| Compound | Space group | Case | Method | Remark | Defect concentration giving ΔκL/κL,0 = −10% at 300 K [cm^-3] | Defect concentration giving ΔκL/κL,0 = −50% at 300 K [cm^-3] |
|---|---|---|---|---|---|---|
| α-Ga2O3 | R-3c | interstitial Zn, charge +2, no free-carrier scattering, averaged over directions | PBEsol (partly with r2SCAN force constants) + T-matrix and Boltzmann transport | the same calculation in r2SCAN missed its lab check on dopants that give free carriers; the defect's scattering is probably a little low | 3.8e+19 | 6.8e+20 |